DFT results

alpha-quartz SiO2 [P3221], S on O's site next to interstitial H, net spin 1 μB at charge 0 and 0 μB at charge -1, in a metastable form at charge 0
functional: HSE
remark: one charge is never the lowest (negative U); from an extrapolated curve; such barriers missed their lab check, and real ones can be far lower
hole capture barrier E$_b$ (classical, CCD, initial charge state q = -1): 2.36 eV

CH$_3$OH(ads) → CH$_3$O(ads) + H(ads) on Ru(0001) with 1.3 nm⁻² of preadsorbed 2,4-dimethylpentadienyl, 1.59 nm² cell, dmpd: 2,4-dimethylpentadienyl
functional: r2SCAN+rVV10//rev-vdW-DF2
remark: the same calculation in rev-vdW-DF2 missed its lab check on clean surfaces' barriers
energy barrier for the surface reaction from the adsorbed initial state: 0.65 eV
E$_{TS}$ − E(separately adsorbed products): 1.34 eV

4H-SiC (P63mc) with O on 2.78% of the Si sites (1.3×10²¹ cm⁻³), periodic array of neutral dopants, site beside 4 C (hexagonal), at the undoped r2SCAN lattice, site symmetry m
functional: r²SCAN
remark: not checked against measurements; another form is close in energy, and other methods may prefer it
mean bond distance between the oxygen atom and its first neighbours: 1.998 Å
min. NN distance of O: 1.549 Å
longest O nearest-neighbor bond length: 2.447 Å
O offset from the regular lattice position: 0.46 Å
total magnetic moment per dopant: 2 μ_B
⟨d$_{NN}$⟩ of the replaced atom in the pure host: 1.888 Å

reaction Ti(CH3)Cl3* → Ti(CH2)Cl3* + H* on Al-terminated γ-TiAl(110) precovered with 8.8 H per nm², 1.37 nm² cell
functional: harmonic transition-state theory on r2SCAN+rVV10//rev-vdW-DF2
remark: the same calculation in rev-vdW-DF2 missed its lab check on clean surfaces' barriers; the slab's lower magnetic state isn't used; may be too fast, as any rise to the separated fragments isn't counted
log10 of the unblocked reaction probability per gas-surface encounter at 300 °C (no blocking by the layer): 0.0

Mo$_2$C (molybdenum carbide) [Pbcn], manganese-for-molybdenum substitution
functional: optB86b-vdW on r2SCAN geometries
remark: not checked against measurements
Mn impurity formation energy, referenced to bulk Mn and bulk Mo: 0.51 eV

MoF$_6$ adsorbed on hydroxylated β-Ga$_2$O$_3$(010) with 5.8 terminal OH and 5.8 bridging OH per nm², coverage 0.73 per nm², intact
functional: r2SCAN+rVV10
remark: not checked against measurements; at best metastable, as a reacted form is lower in r2SCAN+rVV10; a bond of the surface opens
adsorption energy, defined as E(adsorbate/surface) − E(surface) − E(free adsorbate): -1.54 eV

clean Mo(110) surface, band of the symmetric C-H stretch of CH2 bonded to C and three Mo (one mode per cell) at the reacting site before the step Et* → CH2=CH2* + H* (earlier: Et is adsorbed alone), 1.1 nm² cell
functional: GGA-PBEsol
remark: not checked against measurements
surface-normal component of the infrared intensity per cell: 0.4 km/mol

MoP (molybdenum phosphide) [P$\bar{6}$m2], Pd solute, rich limits set by the pure elements or spontaneous vacancies, ignoring other compounds
functional: PBEsol on r2SCAN geometries
remark: the same calculation in r2SCAN missed its lab check
Q (V_P mechanism, equilibrium, Mo-rich, from the most stable site): 3.37 eV
equilibrium activation energy for diffusion by the P vacancy mechanism, relative to its most stable site (P-rich limit): 7.94 eV

a-InGaZnO$_4$, reaction Ga-O + NH3 → Ga-NH2 + H-O of one molecule with one Ga-O bond, at one 1.84 Å bond picked as typical, with the attacked Ga bonded to 4 O, and the leaving O to 2 Ga and 1 Zn at angles of 115° and 122° to the bond
functional: PBE0-D3(BJ) on r2SCAN+rVV10 geometries
remark: a learned potential made the glass
theoretical band gap at Γ of the host cell before the molecule is added: 3.34 eV
theoretical supercell band gap at Γ with the unreacted molecule nearby: 3.40 eV

monoclinic HfO2 [P21/c], Si on Hf's site next to W on Hf's site, charge 0, spin 1, about C1 symmetry, nucleus: O with 1 W at 2.03 Å and 2 Hf at 2.05 to 2.14 Å, 2.03 Å from the atom with the most spin
functional: HSE
isotropic ¹⁷O HFCC: -1.87 MHz
anisotropic part b of the ¹⁷O hyperfine interaction (A∥ = a$_{iso}$ + 2b): -2.56 MHz
oxygen-17 quadrupole coupling constant (QCC): 2.23 MHz
quadrupolar asymmetry parameter η$_Q$: 0.66
∫(ρ↑ − ρ↓) dV over the atom's Voronoi cell: 0.044 electrons
net p-electron spin within the atom's projector augmented-wave sphere: 0.009 electrons

Ta$_4$N$_5$ (tantalum nitride) [I4/m], molybdenum-for-tantalum substitution
functional: PBEsol on r2SCAN geometries
remark: not checked against measurements
Mo impurity formation energy, referenced to bulk Mo and bulk Ta: 1.77 eV

otherwise hydrogen-covered silicon (001)-(2×1) surface with SB steps in the rebonded configuration, reaction GeH3Cl(g) → GeH3* + Cl* (dissociative adsorption) at two neighbouring rebonded atoms at a step's foot (bare Si and bare Si), 4.73 nm² cell
functional: transition-state theory on rev-vdW-DF2//r2SCAN+rVV10
remark: r2SCAN+rVV10 missed its lab check on barriers; a lower path may exist
log rate (base 10, s⁻¹ per free site) with the gas at 1 Torr as the initial state, at 800 °C: 4.2
log rate (base 10, s⁻¹ per free site) with the gas at 1 Torr as the initial state, at 1000 °C: 4.0
common logarithm of the rate constant in s⁻¹ for the adsorbed reactant to cross the barrier at 400 °C: 11.5
common logarithm of the rate constant in s⁻¹ for the adsorbed reactant to cross the barrier at 600 °C: 11.7
common logarithm of the rate constant in s⁻¹ for the adsorbed reactant to cross the barrier at 800 °C: 11.9
common logarithm of the rate constant in s⁻¹ for the adsorbed reactant to cross the barrier at 1000 °C: 11.9